Relaxed structures from a DFT study of Si on C's site at the Si core of the basal 90° Shockley partial in SiC (P63mc)

They can include metastable forms and reference structures, such as a clean host or a free molecule. Learned potentials proposed many of the starting structures, and made any amorphous part.

The defect in the dipole's cell (C447Si449, charge +2), relaxed in r2SCAN:
896
Lattice="19.5527 -20.1928 -1.5565 17.7566 20.1928 1.5522 0 0 12.3107" pbc="T T T"
Si 8.976 -2.383 -0.185
C 8.892 -5.497 -0.065
C 17.567 -17.968 -0.012
Si 19.366 -17.343 -0.007
C 19.448 -15.451 -0.01
Si 15.939 -14.791 -0.01
Si 21.241 -14.826 -0.01
C 15.967 -12.904 -0.011
C 21.28 -12.924 -0.013
Si 14.207 -12.268 -0.014
Si 19.511 -12.289 -0.012
Si 24.851 -12.318 -0.02
C 14.205 -10.398 -0.015
C 19.52 -10.397 -0.011
C 24.865 -10.406 -0.014
Si 12.431 -9.781 -0.019
Si 17.743 -9.765 -0.012
Si 23.083 -9.764 -0.012
Si 28.434 -9.78 -0.018
C 12.414 -7.911 -0.022
C 17.723 -7.873 -0.01
C 23.077 -7.851 -0.008
C 28.446 -7.85 -0.013
Si 8.884 -7.343 -0.039
Si 14.174 -7.278 -0.013
Si 19.491 -7.243 -0.008
Si 24.859 -7.217 -0.009
Si 30.245 -7.244 -0.01
C 14.134 -5.403 -0.008
C 19.44 -5.351 -0.004
C 24.835 -5.301 -0.004
C 30.28 -5.336 -0.005
Si 10.647 -4.882 -0.02
Si 5.41 -4.807 -0.022
Si 15.878 -4.747 -0.004
Si 21.203 -4.711 -0.004
Si 26.624 -4.661 0.024
Si 32.097 -4.718 -0.005
C 10.656 -3.053 -0.008
C 5.491 -2.922 -0.018
C 15.779 -2.856 0.006
C 21.089 -2.814 0
C 32.183 -2.809 -0.003
Si 13.991 -2.253 0.006
Si 3.791 -2.236 0.012
Si 19.263 -2.199 0.003
Si 30.408 -2.167 -0.01
Si 24.674 -2.132 0.004
C 13.789 -0.366 0.032
C 19.045 -0.313 0.014
C 30.67 -0.258 -0.017
C 35.992 -0.306 0.005
C 26.597 -2.714 0.054
C 4.054 -0.345 0.074
Si 5.933 0.244 0.125
Si 11.992 0.228 0.073
Si 27.174 0.655 0.547
Si 9.407 0.204 1.203
C 8.073 -3.023 1.362
C 8.967 2.094 1.414
C 20.227 -17.981 1.535
C 22.115 -15.468 1.53
C 16.803 -15.432 1.528
Si 23.918 -14.855 1.522
Si 18.585 -14.807 1.528
C 13.323 -12.877 1.526
C 18.621 -12.912 1.527
C 23.951 -12.943 1.522
Si 16.858 -12.277 1.526
Si 22.177 -12.3 1.526
C 11.55 -10.399 1.521
C 16.86 -10.396 1.526
C 22.19 -10.398 1.527
C 27.54 -10.419 1.521
Si 9.774 -9.792 1.516
Si 15.086 -9.77 1.524
Si 20.409 -9.764 1.528
Si 25.761 -9.768 1.525
C 9.767 -7.932 1.507
C 15.066 -7.89 1.524
C 20.394 -7.862 1.53
C 25.764 -7.842 1.529
Si 11.532 -7.316 1.523
Si 16.827 -7.255 1.529
Si 22.17 -7.231 1.531
Si 27.554 -7.215 1.53
C 11.512 -5.459 1.529
C 6.258 -5.449 1.515
C 16.777 -5.37 1.534
C 22.126 -5.33 1.534
C 27.566 -5.291 1.538
Si 8.031 -4.87 1.456
Si 13.245 -4.783 1.53
Si 18.53 -4.726 1.536
Si 23.898 -4.683 1.533
Si 29.392 -4.687 1.533
C 2.889 -2.869 1.542
C 13.171 -2.894 1.544
C 18.419 -2.832 1.544
C 23.795 -2.777 1.53
C 29.462 -2.777 1.539
Si 6.374 -2.355 1.527
Si 11.398 -2.308 1.527
Si 16.613 -2.216 1.548
Si 21.945 -2.177 1.536
Si 33.124 -2.187 1.541
C 21.703 -0.291 1.54
C 33.338 -0.287 1.535
Si 19.891 0.332 1.546
Si 35.157 0.335 1.542
Si 25.047 0.562 1.459
C 19.724 2.223 1.544
C 24.898 2.416 1.549
Si 5.18 2.794 1.546
Si 10.752 2.754 1.517
Si 16.152 2.821 1.549
Si 21.458 2.876 1.542
Si 31.862 2.901 1.545
C 5.245 4.694 1.536
C 10.687 4.655 1.532
C 16.068 4.711 1.544
C 21.393 4.757 1.54
C 31.916 4.782 1.542
Si 7.055 5.301 1.509
Si 12.469 5.31 1.54
Si 17.834 5.357 1.543
Si 23.135 5.427 1.543
Si 28.423 5.482 1.54
C 7.075 7.223 1.526
C 12.444 7.22 1.541
C 17.798 7.251 1.541
C 23.116 7.298 1.538
C 28.425 7.337 1.537
Si 10.655 7.842 1.538
Si 16.012 7.867 1.542
Si 21.336 7.899 1.539
Si 26.648 7.936 1.535
C 10.66 9.76 1.542
C 16.008 9.762 1.543
C 21.328 9.773 1.539
C 26.644 9.789 1.53
Si 14.231 10.393 1.544
Si 19.556 10.401 1.542
Si 24.866 10.397 1.534
C 14.254 12.302 1.547
C 19.572 12.29 1.544
C 24.867 12.26 1.532
Si 16.043 12.925 1.547
Si 21.347 12.905 1.54
C 21.39 14.785 1.543
Si 27.671 -2.127 1.574
C 11.157 -0.421 1.594
C 1.341 -0.317 1.554
C 16.397 -0.331 1.569
Si 3.151 0.302 1.57
Si 14.571 0.284 1.589
Si 29.961 0.402 1.555
C 3.349 2.193 1.553
C 14.383 2.176 1.553
C 30.083 2.291 1.55
Si 26.632 3.067 1.579
C 26.652 4.893 1.563
C 16.098 14.821 1.551
Si 17.895 15.449 1.551
C 18.003 17.346 1.559
Si 16.256 17.989 1.558
C 6.745 -0.52 1.76
C 28.21 -0.25 1.752
C 8.277 -0.525 2.473
Si 8.81 -2.354 2.906
Si 8.884 -7.329 3.042
C 8.88 -5.473 3.018
Si 10.62 -4.825 3.049
C 26.574 -2.71 3.035
Si 24.68 -2.121 3.046
C 24.38 -0.228 3.03
Si 7.941 2.716 2.973
C 7.952 4.637 3.027
C 17.574 -17.964 3.07
Si 19.369 -17.34 3.072
C 19.449 -15.448 3.069
Si 15.955 -14.774 3.067
Si 21.24 -14.824 3.068
C 15.976 -12.893 3.066
C 21.28 -12.922 3.065
Si 14.211 -12.266 3.065
Si 19.511 -12.287 3.067
Si 24.853 -12.32 3.058
C 14.207 -10.398 3.064
C 19.52 -10.396 3.067
C 24.866 -10.406 3.064
Si 12.434 -9.784 3.06
Si 17.743 -9.765 3.067
Si 23.084 -9.763 3.066
Si 28.435 -9.778 3.062
C 12.42 -7.919 3.057
C 17.723 -7.873 3.068
C 23.078 -7.849 3.069
C 28.447 -7.846 3.07
Si 14.176 -7.279 3.062
Si 19.492 -7.242 3.07
Si 24.859 -7.212 3.068
Si 30.241 -7.226 3.076
C 14.137 -5.404 3.065
C 19.442 -5.35 3.074
C 24.835 -5.294 3.069
C 30.268 -5.3 3.086
Si 5.411 -4.812 3.064
Si 15.877 -4.745 3.073
Si 21.206 -4.709 3.075
Si 32.093 -4.707 3.077
Si 26.624 -4.649 3.057
C 5.496 -2.936 3.074
C 10.577 -2.933 3.057
C 15.775 -2.853 3.083
C 21.097 -2.811 3.08
C 32.178 -2.799 3.087
Si 3.786 -2.246 3.082
Si 13.982 -2.247 3.088
Si 19.272 -2.199 3.082
Si 30.407 -2.125 3.09
C 13.702 -0.366 3.144
C 3.969 -0.348 3.113
C 19.07 -0.313 3.089
C 36.004 -0.304 3.082
C 30.758 -0.232 3.095
Si 5.765 0.241 3.148
Si 0.507 0.321 3.098
Si 17.254 0.312 3.095
Si 22.541 0.368 3.064
Si 32.555 0.37 3.092
C 6.065 2.13 3.069
C 11.663 2.118 3.088
C 17.073 2.204 3.086
C 22.347 2.255 3.083
C 32.707 2.258 3.081
C 27.526 2.388 3.106
Si 2.486 2.83 3.094
Si 13.452 2.78 3.092
Si 18.822 2.846 3.083
Si 34.49 2.874 3.081
Si 24.048 2.959 3.097
Si 29.293 3.013 3.079
C 13.377 4.678 3.082
C 18.74 4.731 3.08
C 24.021 4.823 3.09
C 29.295 4.857 3.075
Si 9.757 5.272 3.066
Si 15.155 5.332 3.083
Si 20.493 5.382 3.079
Si 31.073 5.447 3.079
Si 25.764 5.489 3.088
C 9.757 7.2 3.075
C 15.123 7.235 3.082
C 20.462 7.268 3.078
C 25.763 7.341 3.079
Si 7.977 7.851 3.069
Si 13.334 7.852 3.082
Si 18.68 7.882 3.08
Si 23.985 7.927 3.077
Si 29.312 7.937 3.075
C 13.335 9.758 3.083
C 18.672 9.767 3.08
C 23.981 9.786 3.074
Si 11.557 10.4 3.084
Si 16.899 10.397 3.082
Si 22.207 10.403 3.078
C 11.576 12.322 3.091
C 16.92 12.296 3.085
C 22.217 12.279 3.079
Si 13.373 12.936 3.088
Si 18.701 12.92 3.084
Si 23.99 12.878 3.071
C 13.419 14.84 3.093
C 18.755 14.809 3.087
Si 20.541 15.431 3.085
Si 15.229 15.46 3.092
C 15.33 17.362 3.098
Si 18.913 17.979 3.097
Si 11.821 0.219 3.19
Si 27.769 0.58 3.322
Si 8.339 0.214 4.295
C 8.059 -3.002 4.496
C 8.795 2.08 4.504
C 20.223 -17.979 4.613
Si 22.035 -17.36 4.615
C 22.114 -15.466 4.606
C 16.803 -15.432 4.607
Si 23.917 -14.853 4.598
Si 18.585 -14.807 4.609
C 13.323 -12.877 4.603
C 18.621 -12.912 4.607
C 23.95 -12.942 4.597
Si 16.858 -12.277 4.607
Si 22.177 -12.299 4.603
C 11.55 -10.4 4.599
C 16.86 -10.396 4.607
C 22.19 -10.397 4.605
C 27.539 -10.42 4.598
Si 9.774 -9.793 4.592
Si 15.086 -9.77 4.604
Si 20.41 -9.762 4.606
Si 25.761 -9.766 4.602
C 9.767 -7.935 4.581
C 15.065 -7.888 4.604
C 20.396 -7.86 4.608
C 25.763 -7.838 4.606
Si 11.531 -7.314 4.587
Si 16.827 -7.254 4.607
Si 22.173 -7.226 4.609
Si 27.549 -7.201 4.605
C 6.258 -5.455 4.596
C 11.51 -5.453 4.582
C 16.777 -5.37 4.611
C 22.134 -5.323 4.612
C 27.541 -5.259 4.609
Si 8.022 -4.861 4.555
Si 13.251 -4.795 4.604
Si 18.53 -4.727 4.613
Si 23.91 -4.671 4.611
Si 29.346 -4.628 4.61
C 2.892 -2.863 4.623
C 13.185 -2.916 4.616
C 18.42 -2.833 4.619
C 23.829 -2.753 4.615
C 29.34 -2.631 4.614
Si 11.417 -2.362 4.628
Si 6.378 -2.296 4.61
Si 16.615 -2.217 4.621
Si 21.963 -2.174 4.617
Si 33.141 -2.181 4.616
Si 27.383 -2.113 4.614
C 1.353 -0.317 4.649
C 16.412 -0.332 4.629
C 21.743 -0.288 4.62
C 26.824 -0.27 4.615
C 33.378 -0.285 4.619
Si 14.597 0.286 4.643
Si 19.909 0.332 4.624
Si 35.173 0.337 4.623
Si 25.1 0.416 4.617
Si 30.012 0.571 4.618
C 3.362 2.188 4.638
C 14.4 2.179 4.625
C 19.721 2.222 4.622
C 24.953 2.309 4.617
C 30.152 2.414 4.617
Si 10.683 2.681 4.6
Si 5.2 2.78 4.63
Si 16.16 2.824 4.624
Si 21.453 2.874 4.62
Si 26.649 3.025 4.617
Si 31.911 2.953 4.619
C 10.654 4.615 4.611
C 5.252 4.684 4.617
C 16.072 4.712 4.62
C 21.389 4.757 4.618
C 31.942 4.818 4.618
C 26.654 4.867 4.615
Si 7.062 5.288 4.588
Si 12.451 5.29 4.617
Si 17.837 5.358 4.619
Si 23.126 5.438 4.616
Si 28.422 5.477 4.616
C 7.078 7.215 4.604
C 12.436 7.209 4.618
C 17.8 7.252 4.619
C 23.109 7.306 4.615
C 28.423 7.334 4.614
Si 10.652 7.842 4.615
Si 16.013 7.868 4.619
Si 21.332 7.903 4.617
Si 26.648 7.944 4.612
C 10.659 9.76 4.619
C 16.009 9.762 4.621
C 21.325 9.776 4.617
C 26.644 9.794 4.608
Si 14.232 10.395 4.621
Si 19.555 10.402 4.619
Si 24.867 10.402 4.611
C 14.256 12.303 4.624
C 19.571 12.29 4.622
C 24.868 12.267 4.609
Si 16.045 12.925 4.624
Si 21.346 12.905 4.619
C 16.1 14.821 4.628
C 21.389 14.784 4.622
Si 17.897 15.45 4.628
C 18.007 17.348 4.636
Si 16.261 17.991 4.636
C 6.593 -0.401 4.69
Si 3.178 0.298 4.672
C 11.026 -0.533 4.838
C 9.485 -0.553 5.514
Si 27.772 0.58 5.907
Si 8.976 -2.383 5.971
C 19.448 -15.451 6.149
Si 15.939 -14.791 6.144
Si 21.241 -14.826 6.147
C 15.967 -12.904 6.143
C 21.28 -12.924 6.144
Si 14.207 -12.268 6.143
Si 19.511 -12.289 6.145
Si 24.851 -12.318 6.136
C 14.205 -10.398 6.142
C 19.52 -10.397 6.145
C 24.865 -10.405 6.14
Si 12.431 -9.781 6.138
Si 17.743 -9.765 6.145
Si 23.084 -9.762 6.144
Si 28.435 -9.778 6.136
C 12.414 -7.911 6.134
C 17.723 -7.872 6.146
C 23.078 -7.849 6.147
C 28.447 -7.847 6.139
Si 8.884 -7.343 6.117
Si 14.174 -7.278 6.143
Si 19.492 -7.242 6.148
Si 24.859 -7.212 6.146
Si 30.241 -7.226 6.136
C 8.891 -5.497 6.091
C 14.134 -5.403 6.147
C 30.268 -5.3 6.133
Si 10.647 -4.882 6.136
Si 5.41 -4.807 6.134
Si 32.093 -4.707 6.144
C 10.655 -3.053 6.148
C 5.491 -2.922 6.138
C 32.178 -2.799 6.142
Si 30.408 -2.125 6.139
C 30.76 -0.232 6.14
Si 32.556 0.369 6.147
C 11.69 2.119 6.143
C 27.526 2.388 6.126
Si 7.952 2.72 6.092
Si 24.048 2.959 6.138
C 7.956 4.641 6.126
C 24.021 4.823 6.142
Si 9.758 5.275 6.145
Si 25.764 5.489 6.142
C 25.763 7.341 6.147
Si 7.977 7.852 6.146
C 17.567 -17.968 6.153
Si 19.366 -17.343 6.154
C 19.442 -5.35 6.151
C 24.835 -5.294 6.152
Si 15.878 -4.747 6.151
Si 21.206 -4.709 6.151
Si 26.624 -4.649 6.163
C 15.779 -2.856 6.16
C 21.096 -2.81 6.153
C 26.574 -2.711 6.191
Si 13.991 -2.253 6.161
Si 3.791 -2.236 6.168
Si 19.27 -2.199 6.157
Si 24.681 -2.121 6.184
C 13.788 -0.366 6.185
C 4.053 -0.344 6.23
C 19.063 -0.313 6.161
C 35.998 -0.304 6.167
C 24.381 -0.228 6.204
Si 11.992 0.228 6.228
Si 0.496 0.323 6.177
Si 17.242 0.312 6.171
Si 22.543 0.368 6.174
C 6.096 2.139 6.186
C 17.069 2.203 6.166
C 22.347 2.255 6.155
C 32.707 2.258 6.158
Si 13.465 2.792 6.155
Si 18.82 2.845 6.162
Si 34.49 2.873 6.162
Si 29.293 3.014 6.155
C 13.382 4.684 6.156
C 18.739 4.731 6.159
C 29.295 4.857 6.158
Si 15.158 5.336 6.157
Si 20.493 5.381 6.157
Si 31.073 5.447 6.156
C 9.758 7.202 6.152
C 15.124 7.237 6.158
C 20.461 7.268 6.156
Si 13.334 7.851 6.156
Si 18.68 7.882 6.158
Si 23.985 7.928 6.151
Si 29.312 7.937 6.153
C 13.336 9.758 6.158
C 18.672 9.767 6.159
C 23.981 9.786 6.151
Si 11.558 10.4 6.158
Si 16.899 10.397 6.16
Si 22.207 10.402 6.155
C 11.579 12.321 6.162
C 16.921 12.296 6.163
C 22.217 12.278 6.156
Si 13.375 12.937 6.163
Si 18.702 12.92 6.162
Si 23.991 12.876 6.151
C 13.423 14.84 6.166
C 18.756 14.81 6.165
Si 20.542 15.433 6.164
Si 15.233 15.459 6.168
C 15.34 17.359 6.173
Si 18.915 17.98 6.179
Si 5.932 0.244 6.28
Si 9.406 0.204 7.358
C 8.073 -3.023 7.518
C 28.21 -0.25 7.48
Si 8.031 -4.871 7.612
C 8.967 2.094 7.569
C 20.225 -17.982 7.694
C 22.115 -15.468 7.687
C 16.792 -15.439 7.685
Si 23.917 -14.856 7.678
Si 18.578 -14.811 7.685
C 13.32 -12.886 7.68
C 18.618 -12.915 7.683
C 23.951 -12.944 7.677
Si 16.854 -12.282 7.683
Si 22.177 -12.3 7.682
C 11.55 -10.403 7.677
C 16.859 -10.4 7.683
C 22.19 -10.398 7.683
C 27.54 -10.419 7.675
Si 9.774 -9.795 7.672
Si 15.086 -9.772 7.681
Si 20.409 -9.764 7.684
Si 25.761 -9.768 7.679
C 9.767 -7.935 7.663
C 15.066 -7.891 7.68
C 20.394 -7.863 7.686
C 25.765 -7.842 7.683
Si 11.532 -7.317 7.679
Si 16.827 -7.255 7.685
Si 22.17 -7.231 7.686
Si 27.554 -7.215 7.681
C 6.258 -5.45 7.67
C 11.512 -5.459 7.684
C 16.777 -5.37 7.689
C 22.126 -5.33 7.689
C 27.566 -5.292 7.681
Si 13.245 -4.783 7.685
Si 18.53 -4.726 7.69
Si 23.898 -4.683 7.69
Si 29.393 -4.687 7.687
C 2.889 -2.869 7.699
C 13.171 -2.894 7.699
C 18.419 -2.832 7.695
C 23.795 -2.777 7.699
C 29.462 -2.777 7.688
Si 6.374 -2.355 7.682
Si 11.398 -2.309 7.683
Si 16.613 -2.216 7.701
Si 21.945 -2.177 7.697
Si 33.125 -2.187 7.691
Si 27.671 -2.127 7.653
C 11.157 -0.421 7.749
C 1.341 -0.317 7.713
C 16.396 -0.331 7.718
C 21.703 -0.29 7.698
C 33.338 -0.287 7.705
Si 3.151 0.302 7.727
Si 14.571 0.285 7.741
Si 19.891 0.332 7.7
Si 35.157 0.335 7.707
Si 29.96 0.402 7.679
C 3.349 2.193 7.71
C 14.383 2.176 7.707
C 19.724 2.223 7.7
C 30.083 2.291 7.684
C 24.898 2.416 7.686
Si 5.18 2.794 7.702
Si 10.752 2.754 7.672
Si 16.152 2.821 7.703
Si 21.458 2.876 7.696
Si 31.862 2.901 7.693
Si 26.632 3.067 7.653
C 5.245 4.694 7.692
C 10.687 4.655 7.687
C 16.068 4.711 7.698
C 21.394 4.757 7.696
C 31.916 4.782 7.694
C 26.652 4.893 7.668
Si 7.054 5.301 7.664
Si 12.469 5.31 7.695
Si 17.834 5.357 7.697
Si 23.135 5.427 7.69
Si 28.423 5.482 7.692
C 7.075 7.223 7.681
C 12.444 7.22 7.696
C 17.798 7.251 7.697
C 23.116 7.298 7.691
C 28.425 7.337 7.692
Si 10.654 7.842 7.692
Si 16.012 7.867 7.698
Si 21.336 7.899 7.694
Si 26.648 7.936 7.69
C 10.659 9.76 7.695
C 16.008 9.762 7.698
C 21.328 9.773 7.694
C 26.644 9.789 7.686
Si 14.231 10.394 7.698
Si 19.556 10.401 7.697
Si 24.866 10.397 7.69
C 14.256 12.302 7.701
C 19.573 12.29 7.7
C 24.867 12.26 7.687
Si 16.044 12.925 7.702
Si 21.348 12.905 7.696
C 16.1 14.821 7.706
C 21.39 14.785 7.699
Si 17.896 15.449 7.706
C 18.005 17.346 7.714
Si 16.259 17.991 7.713
Si 25.047 0.562 7.776
C 6.745 -0.52 7.916
C 8.277 -0.525 8.628
Si 27.174 0.655 8.685
Si 8.81 -2.354 9.061
Si 7.941 2.715 9.128
C 17.559 -17.97 9.225
Si 19.36 -17.343 9.228
C 19.444 -15.452 9.224
Si 15.935 -14.792 9.223
Si 21.237 -14.826 9.223
C 15.967 -12.906 9.222
C 21.278 -12.924 9.22
Si 14.206 -12.273 9.22
Si 19.509 -12.29 9.222
Si 24.854 -12.321 9.213
C 14.206 -10.403 9.219
C 19.519 -10.398 9.222
C 24.866 -10.407 9.218
Si 12.434 -9.786 9.216
Si 17.742 -9.767 9.222
Si 23.084 -9.765 9.221
Si 28.434 -9.78 9.217
C 12.42 -7.921 9.212
C 17.722 -7.874 9.224
C 23.078 -7.851 9.224
C 28.447 -7.85 9.222
Si 8.884 -7.331 9.197
Si 14.176 -7.279 9.218
Si 19.491 -7.243 9.225
Si 24.859 -7.217 9.223
Si 30.245 -7.244 9.221
C 8.88 -5.474 9.174
C 14.137 -5.404 9.22
C 19.44 -5.352 9.229
C 24.835 -5.301 9.224
C 30.28 -5.336 9.224
Si 5.41 -4.813 9.22
Si 10.62 -4.826 9.204
Si 15.877 -4.745 9.228
Si 21.203 -4.712 9.229
Si 26.625 -4.661 9.196
Si 32.097 -4.718 9.226
C 5.496 -2.937 9.229
C 10.577 -2.933 9.213
C 15.775 -2.852 9.237
C 21.089 -2.814 9.233
C 32.183 -2.809 9.232
C 26.597 -2.714 9.172
Si 3.786 -2.246 9.238
Si 13.982 -2.246 9.243
Si 19.265 -2.199 9.236
Si 30.408 -2.167 9.239
Si 24.674 -2.132 9.226
C 19.052 -0.313 9.236
C 35.999 -0.306 9.245
Si 17.246 0.312 9.245
Si 32.507 0.359 9.245
C 6.066 2.13 9.225
C 11.663 2.118 9.243
C 17.071 2.204 9.24
C 32.675 2.246 9.24
C 22.345 2.254 9.241
C 27.488 2.426 9.159
Si 13.452 2.78 9.247
Si 18.82 2.847 9.237
Si 34.471 2.866 9.24
Si 24.045 2.971 9.234
Si 29.249 2.974 9.207
C 7.952 4.637 9.182
C 13.377 4.677 9.236
C 18.74 4.732 9.235
C 24.023 4.826 9.24
C 29.287 4.833 9.225
Si 9.758 5.272 9.221
Si 15.155 5.332 9.238
Si 20.494 5.383 9.234
Si 31.06 5.434 9.231
Si 25.777 5.465 9.232
C 9.757 7.2 9.23
C 15.123 7.235 9.237
C 20.462 7.268 9.233
C 25.769 7.323 9.231
Si 7.977 7.851 9.224
Si 13.334 7.852 9.237
Si 18.68 7.882 9.235
Si 23.99 7.92 9.231
Si 29.311 7.932 9.232
C 13.335 9.758 9.237
C 18.672 9.767 9.236
C 23.983 9.78 9.229
Si 11.557 10.4 9.233
Si 16.899 10.397 9.237
Si 22.209 10.4 9.233
C 11.576 12.322 9.233
C 16.921 12.296 9.24
C 22.218 12.277 9.234
Si 13.373 12.936 9.238
Si 18.701 12.919 9.239
Si 23.991 12.877 9.227
C 13.419 14.84 9.24
C 18.755 14.809 9.243
Si 20.541 15.43 9.241
Si 15.229 15.46 9.243
C 15.33 17.362 9.249
C 13.702 -0.366 9.298
C 3.97 -0.349 9.269
C 30.669 -0.258 9.252
C 24.283 -0.249 9.261
Si 5.766 0.241 9.304
Si 11.821 0.219 9.344
Si 0.505 0.32 9.257
Si 22.484 0.361 9.253
Si 2.485 2.829 9.252
Si 18.913 17.979 9.254
Si 8.34 0.214 10.45
Si 9.774 -9.796 10.746
C 9.768 -7.937 10.735
Si 11.531 -7.315 10.742
C 11.51 -5.453 10.737
Si 8.022 -4.862 10.71
C 8.059 -3.003 10.651
C 8.795 2.08 10.659
Si 7.062 5.287 10.744
C 20.221 -17.981 10.765
Si 22.034 -17.361 10.768
C 22.113 -15.467 10.76
C 16.793 -15.439 10.762
Si 23.916 -14.854 10.753
Si 18.579 -14.811 10.763
C 13.32 -12.887 10.76
C 18.618 -12.916 10.761
C 23.95 -12.943 10.752
Si 16.854 -12.282 10.76
Si 22.176 -12.3 10.758
C 11.55 -10.404 10.753
C 16.858 -10.399 10.76
C 22.19 -10.399 10.76
C 27.539 -10.422 10.753
Si 15.085 -9.771 10.758
Si 20.409 -9.764 10.761
Si 25.761 -9.769 10.757
C 15.064 -7.889 10.758
C 20.395 -7.862 10.763
C 25.763 -7.843 10.762
Si 16.826 -7.255 10.762
Si 22.171 -7.231 10.764
Si 27.548 -7.208 10.761
C 6.258 -5.456 10.751
C 16.776 -5.37 10.766
C 22.13 -5.329 10.767
C 27.548 -5.264 10.765
Si 13.251 -4.794 10.76
Si 18.529 -4.727 10.768
Si 23.907 -4.686 10.767
Si 29.392 -4.702 10.765
C 2.891 -2.863 10.779
C 13.186 -2.916 10.771
C 18.417 -2.833 10.774
C 23.816 -2.778 10.77
C 29.436 -2.789 10.769
Si 11.418 -2.362 10.783
Si 6.378 -2.296 10.765
Si 27.554 -2.338 10.769
Si 16.613 -2.216 10.776
Si 21.944 -2.178 10.772
Si 33.13 -2.192 10.771
C 6.594 -0.401 10.845
C 1.354 -0.318 10.804
C 16.408 -0.331 10.784
C 21.662 -0.295 10.776
C 33.337 -0.293 10.774
Si 27.54 -0.147 10.771
Si 3.179 0.297 10.827
Si 14.595 0.287 10.799
Si 19.869 0.33 10.78
Si 35.151 0.332 10.778
Si 25.029 0.487 10.772
Si 29.901 0.494 10.773
C 3.363 2.187 10.793
C 14.399 2.179 10.781
C 19.717 2.223 10.778
C 24.937 2.337 10.773
C 30.054 2.337 10.773
Si 10.683 2.681 10.756
Si 5.2 2.78 10.785
Si 16.159 2.824 10.779
Si 21.45 2.879 10.775
Si 31.848 2.914 10.774
Si 26.664 2.983 10.772
C 10.654 4.615 10.766
C 5.252 4.684 10.772
C 16.072 4.713 10.776
C 21.391 4.76 10.773
C 26.662 4.836 10.771
C 31.912 4.787 10.773
Si 12.451 5.29 10.772
Si 17.837 5.359 10.775
Si 23.13 5.438 10.772
Si 28.425 5.457 10.771
C 7.078 7.215 10.759
C 12.436 7.209 10.773
C 17.8 7.252 10.774
C 23.112 7.304 10.77
C 28.425 7.32 10.77
Si 10.653 7.842 10.769
Si 16.013 7.867 10.775
Si 21.334 7.902 10.772
Si 26.651 7.93 10.768
C 10.66 9.761 10.772
C 16.009 9.762 10.776
C 21.327 9.774 10.772
C 26.644 9.784 10.763
Si 14.232 10.395 10.775
Si 19.555 10.401 10.775
Si 24.868 10.397 10.767
C 14.254 12.303 10.777
C 19.572 12.289 10.777
C 24.869 12.263 10.764
Si 16.044 12.925 10.779
Si 21.347 12.903 10.774
C 16.098 14.821 10.782
C 21.389 14.783 10.777
Si 17.896 15.449 10.783
C 18.004 17.348 10.791
Si 16.257 17.99 10.791
C 11.028 -0.533 10.993
C 9.485 -0.553 11.669
Si 7.952 2.72 12.247
C 24.284 -0.249 12.284
Si 0.493 0.321 12.329
Si 17.234 0.311 12.331
Si 22.485 0.361 12.297
Si 32.509 0.358 12.304
C 6.097 2.139 12.341
C 11.69 2.119 12.299
C 17.067 2.204 12.322
C 32.675 2.246 12.309
C 22.346 2.254 12.308
Si 13.465 2.792 12.311
Si 18.818 2.846 12.318
Si 34.471 2.866 12.314
Si 24.045 2.972 12.312
Si 29.249 2.974 12.338
C 7.956 4.641 12.281
C 13.382 4.684 12.312
C 18.739 4.732 12.315
C 24.023 4.826 12.304
C 29.287 4.833 12.318
Si 9.758 5.275 12.3
Si 15.159 5.335 12.313
Si 20.493 5.383 12.313
Si 31.06 5.433 12.314
Si 25.777 5.465 12.309
C 9.758 7.202 12.307
C 15.125 7.236 12.313
C 20.462 7.268 12.312
C 25.769 7.323 12.306
Si 7.977 7.851 12.301
Si 13.335 7.85 12.311
Si 18.68 7.882 12.313
Si 23.99 7.92 12.308
Si 29.311 7.931 12.308
C 13.337 9.756 12.313
C 18.672 9.767 12.314
C 23.984 9.781 12.307
Si 11.559 10.396 12.313
Si 16.898 10.397 12.315
Si 22.209 10.4 12.31
C 11.58 12.312 12.317
C 16.919 12.296 12.318
C 22.218 12.276 12.312
Si 13.374 12.932 12.318
Si 18.701 12.92 12.317
Si 23.992 12.874 12.305
C 13.423 14.836 12.322
C 18.754 14.81 12.321
Si 20.541 15.433 12.319
Si 15.231 15.458 12.323
C 15.334 17.359 12.328
Si 18.914 17.979 12.334
C 27.488 2.426 12.384
